[r2SCAN+U] trigonal Fe2Sr3GeO9 (space group #164): E_form = -2.33 eV per atom
[r2SCAN+rVV10] triclinic C11H13NO3 (space group #2): E_form = -0.31 eV per atom
[r2SCAN] monoclinic Pd3NiTiHf2As4 (space group #6): E_form = -0.80 eV per atom
[r2SCAN] Mg3Cu2Ga9 (space group Immm): E_form = -0.10 eV per atom
[r2SCAN] Ag2CdTiS4 (space group I-42m): E_form = -0.78 eV per atom
[r2SCAN+U] RaCu3O4 (space group Cmmm): E_form = -1.31 eV per atom
[r2SCAN] Ta4NbW (space group P4/mmm): E_form = -0.03 eV per atom
[r2SCAN] monoclinic Zr3Np2CeN6 (space group #12): E_form = -1.82 eV per atom
[r2SCAN] orthorhombic FrSrB3H12 (space group #18): E_form = -0.45 eV per atom
[r2SCAN+rVV10] monoclinic SnAg2Se2 (space group #15): E_form = -0.12 eV per atom
[r2SCAN] LiRa4Bi3O12 (space group Im-3m): E_form = -1.95 eV per atom
[r2SCAN+rVV10] tetragonal Cs2TeI4Br2 (space group #139): E_form = -1.05 eV per atom
[r2SCAN+rVV10] monoclinic C3H3CsN2O3S (space group #14): E_form = -0.67 eV per atom
[r2SCAN+rVV10] triclinic C20H16F8I4O4 (space group #2): E_form = -0.41 eV per atom
[r2SCAN] tetragonal YbCa2BN3 (space group #123): E_form = -1.31 eV per atom
[r2SCAN] monoclinic BiGa2O6As (space group #15): E_form = -1.65 eV per atom
[r2SCAN+rVV10] monoclinic PuNiKSe3 (space group #11): E_form = -1.28 eV per atom
[r2SCAN] monoclinic Pt5RhLa6 (space group #12): E_form = -1.15 eV per atom
[r2SCAN] Mg2RuIrSn4 (space group Amm2): E_form = -0.27 eV per atom
[r2SCAN] tetragonal SnPt4Mg5 (space group #123): E_form = -0.75 eV per atom
[r2SCAN] Sc2RuGa8 (space group P4/mmm): E_form = -0.49 eV per atom
[r2SCAN] monoclinic Al5Ca2 (space group #12): E_form = -0.27 eV per atom
[r2SCAN] Hf3Mo (space group Immm): E_form = -0.01 eV per atom
[r2SCAN] VRh3Pt2 (space group Cmmm): E_form = -0.31 eV per atom
[r2SCAN] orthorhombic Sc4SrS6 (space group #63): E_form = -2.23 eV per atom
[r2SCAN+rVV10] triclinic C14H11ClN2OS (space group #2): E_form = -0.09 eV per atom
[r2SCAN] monoclinic MnCuS2 (space group #8): E_form = -0.62 eV per atom
[r2SCAN] rhombohedral Ga4NiCo2Y (space group #166): E_form = -0.37 eV per atom
[r2SCAN+rVV10] La4PdSe2S (space group P2/m): E_form = -1.91 eV per atom
[r2SCAN] monoclinic Am2Ca3Sb3O14 (space group #12): E_form = -2.58 eV per atom
[r2SCAN] tetragonal InNi4Yb7Ge12 (space group #83): E_form = -0.65 eV per atom
[r2SCAN] tetragonal AmK2P4O12 (space group #82): E_form = -2.53 eV per atom